Simulation summary

## Ga$_{4}$PAs$_{2}$Sb (P$\bar{4}$2m, no. 111)
PET-OMAD-S (machine-learned potential) results
G$_{VRH}$: 37.25 GPa
VRH-averaged elastic modulus E: 93.06 GPa
C11: 96.38 GPa
C12: 43.78 GPa
C13: 45.40 GPa
C33: 94.92 GPa

## ZrTa$_{2}$Ge$_{2}$Si$_{4}$ (C222, no. 21)
MACE-MPA-0 (machine-learned potential) results
G$_{VRH}$: 119.4 GPa
VRH-averaged elastic modulus E: 297.1 GPa
VRH Poisson's ratio: 0.244
isotropic aggregate V$_{P}$: 6.469 km s⁻¹
polycrystalline transverse sound velocity: 3.764 km s⁻¹
Debye temperature from elastic wave velocities: 498.0 K

## MgHg$_{2}$ZnS$_{4}$ (R3m, no. 160)
PET-OMat-S (machine-learned potential) results
G$_{VRH}$: 19.84 GPa
VRH-averaged elastic modulus E: 53.09 GPa
C11: 85.02 GPa
C12: 40.35 GPa
C13: 36.07 GPa
C33: 97.09 GPa

## YAgZrS$_{4}$ (Imma, no. 74)
PET-OMAD-S+D3(BJ) (machine-learned potential) results
G$_{VRH}$: 21.01 GPa
VRH-averaged elastic modulus E: 57.74 GPa
VRH Poisson's ratio: 0.374
isotropic aggregate V$_{P}$: 4.821 km s⁻¹
polycrystalline transverse sound velocity: 2.160 km s⁻¹
Debye temperature from elastic wave velocities: 259.2 K

## NaAgHgGeSSe3 (P1)
PET-OMat-S (machine-learned potential) results
G$_{VRH}$: 10.20 GPa
VRH-averaged elastic modulus E: 27.61 GPa
maximum zone-centre vibrational frequency of the computational cell: 338.7 cm-1
VRH Poisson's ratio: 0.354
isotropic aggregate V$_{P}$: 2.985 km s⁻¹
polycrystalline transverse sound velocity: 1.419 km s⁻¹

## NaFeS$_{3}$ (R$\bar{3}$, no. 148)
PBEsol results
G$_{VRH}$: 10.35 GPa
VRH-averaged elastic modulus E: 28.60 GPa
C11: 88.27 GPa
C12: 65.34 GPa
C13: 20.83 GPa
C33: 36.88 GPa

## ordered Ge$_{0.2}$Si$_{0.8}$C (I$\bar{4}$m2, no. 119)
PBEsol results
G$_{VRH}$: 178.4 GPa
VRH-averaged elastic modulus E: 419.0 GPa
C11: 487.6 GPa
C12: 24.08 GPa
C13: 133.7 GPa

## TiRhAs (F$\bar{4}$3m, no. 216)
PET-OMAD-S+D3(BJ) (machine-learned potential) results
G$_{VRH}$: 54.88 GPa
VRH-averaged elastic modulus E: 148.4 GPa
C11: 216.7 GPa
C12: 142.1 GPa
C44: 71.13 GPa
VRH Poisson's ratio: 0.352